First-principles data

Formula	Space group	experimental value	Theory	Calculated bandgap energy [eV]
Zn₂SiO₄	#122	Zn2SiO4 (willemite, R-3): band gap = 5.4 eV	HSE06@PBE	4.69